Q: What does r2SCAN meta-GGA give for tetragonal Ba₂La₃As₂S₃ (space group I4/mmm, tetragonal)?
A: The shear modulus is 35 GPa and the Young's modulus is 88 GPa.

Task: estimate the r2SCAN+rVV10 result for orthorhombic Ba₄Ti₂O₇(O₂) (space group Pmma, orthorhombic).
Answer: shear modulus 53 GPa and Young's modulus 135 GPa

Q: What does r2SCAN meta-GGA give for orthorhombic LiTa₂N₃ (space group Pmmn, orthorhombic)?
A: The shear modulus is 168 GPa and the Young's modulus is 409 GPa.

Task: estimate the r2SCAN meta-GGA result for monoclinic Ca₃₆N₁₁HTe₁₈ (space group C2, monoclinic).
Answer: shear modulus 33 GPa and Young's modulus 80 GPa

Task: estimate the r2SCAN meta-GGA result for monoclinic Cs₃Na₉(BO₃)₄ (space group Cm, monoclinic).
Answer: shear modulus 25 GPa and Young's modulus 64 GPa

Q: What does r2SCAN meta-GGA give for Y2BeB2O7 (space group P-421m)?
A: The shear modulus is 115 GPa and the Young's modulus is 288 GPa.

Task: estimate the r2SCAN meta-GGA result for monoclinic Pd₅Ge₃ (space group C2/c, monoclinic).
Answer: shear modulus 35 GPa and Young's modulus 96 GPa

Q: What does r2SCAN meta-GGA give for InHf4N3 (space group P63/mmc)?
A: The shear modulus is 122 GPa and the Young's modulus is 304 GPa.

Q: What does r2SCAN+rVV10 give for rhombohedral SrCd₂As₆O₁₈ (space group R-3m, rhombohedral)?
A: The shear modulus is 65 GPa and the Young's modulus is 170 GPa.

Task: estimate the r2SCAN meta-GGA result for orthorhombic Bi₂O₃ (space group P2₁2₁2, orthorhombic).
Answer: shear modulus 27 GPa and Young's modulus 66 GPa
In experiments on Bi2O3 (β (tetragonal)), the Young's modulus is 90 GPa (490 nm film on fused quartz, (021) oriented, nanoindentation).

Q: What does r2SCAN meta-GGA give for tetragonal NbSn₂ (space group I4/mcm, tetragonal)?
A: The shear modulus is 56 GPa and the Young's modulus is 143 GPa.

Q: What does r2SCAN+rVV10 give for KNaAl2Te2S2 (space group C2/c)?
A: The shear modulus is 8 GPa and the Young's modulus is 22 GPa.